bare tetragonal SrTiO3(001), SrO-ended, ordered monolayer of the amine C6H7N (R-NH2 → RNH2*, R = phenyl), 2.2 molecules per nm², 2 per cell by r2SCAN+rVV10 on rev-vdW-DF2 geometries (remark: not checked against measurements; protons moved, so the layer isn't quite the equation's product) → grafting energy per molecule from the vapour onto the ungrafted surface (favourable when negative) -1.32 eV
beta-Si$_{3}$N$_{4}$, P$_\text{Si}$-Mg$_\text{Si}$ pair, in its lowest form at each charge by DD-r2SCAN (remark: not checked against measurements) → lowest principal value of the defect elastic dipole, q = -1, Fermi energy at the valence-band maximum (expansion positive) 6.5 eV, P$_{2}$ (principal elastic dipole components ordered P$_{1}$ ≤ P$_{2}$ ≤ P$_{3}$, positive = expansive), q = -1, E$_{F}$ = E$_{VBM}$ 10.3 eV, maximum eigenvalue of the elastic dipole tensor P$_{ij}$ for q = -1 and E$_{F}$ = E$_{VBM}$ (positive = expansive) 14.5 eV
exit-channel complex of the gas-phase WH$_{3}$(O)Cl + SiH$_{4}$ → WH$_{4}$(O) + SiH$_{3}$Cl ligand exchange, singlet by ωB97X-V → separation of the silicon and chlorine atoms between which the reaction forms a bond 2.07 angstrom, Si-Cl Mayer bond order (bond formed by the reaction) 1.14
low-cristobalite SiO$_{2}$(101) (single-silanol coverage: 4.9 nm⁻²), band of the Mg-O stretch of OH2 bonded to Mg (one mode per cell) at the reacting site before the step Mg-O-H* + HfCl4 → Mg-O-HfCl3* + HCl (earlier: MgCp2 binds at O-H and loses Cp as CpH, then H2O replaces the grafted group's Cp with OH, releasing CpH), 1.6 nm² cell by rev-vdW-DF2 (remark: such values missed their lab check in r2SCAN+rVV10; other bonds also changed, which the equation doesn't show; less sure, as it couples to atoms that were held) → vibrational frequency in the harmonic approximation 427 cm^-1
amorphous In2O3, O atom (bonded to 3 In; 3.06 Å from the defect) at an O vacancy holding one H (charge +1; as H on metal; the missing O was bonded to 4 In; nearest metals In at 2.3 Å, In at 2.4 Å, In at 2.5 Å, In at 2.6 Å and In at 3.5 Å) by LAK on r2SCAN geometries (remark: such values missed their lab check; a learned potential made the glass) → ¹⁷O quadrupole coupling constant (C_Q) 4.31 MHz
amorphous In-Ga-Zn oxide (In:Ga:Zn = 1:2:1), O atom (bonded to 1 In, 1 Ga and 2 Zn; 3.23 Å from the defect) at an O vacancy holding one H (charge -1; as H on metal; the missing O was bonded to 1 In and 2 Zn; nearest metals Zn at 1.7 Å, Zn at 1.9 Å, In at 2.3 Å, Ga at 3.3 Å and Ga at 3.7 Å) by HSE06 on r2SCAN geometries (remark: such values missed their lab check; a learned potential made the glass; metals trap two of the electrons, and in HSE06 such forms are almost never as stable as charge +1) → ¹⁷O quadrupole coupling constant (C_Q) -0.93 MHz
HfSiO4 (space group I41/amd), Fe on Hf's site, net spin 5 μB at charge -1 and 4 μB at charge -2 by r²SCAN (remark: such values missed their lab check) → full width at half maximum of the emission band at 0 K for electron capture at charge -1 0.54 eV, emission FWHM at 0 K for hole capture in charge state -2 0.54 eV
amorphous 5:1:6 indium-gallium-zinc oxide, O atom (neighbours Zn at 1.90 Å (which has 4 O), In at 2.13 Å (6 O), In at 2.17 Å (6 O), In at 2.40 Å (6 O)), defect-free, quenched sample 7, 1 eV broadening, energy scale calibrated to ZnO's measured peak by r2SCAN with a full core hole (remark: not checked against measurements; a learned potential made the glass) → peak absorption cross section at the oxygen K edge (1st peak out of 3) 1.04 Mb, maximum cross-section σ$_{max}$ of O K-edge absorption peak 2 of 3 0.83 Mb, O K-edge XANES intensity at the top of peak 3 of 3 (as a cross section) 0.33 Mb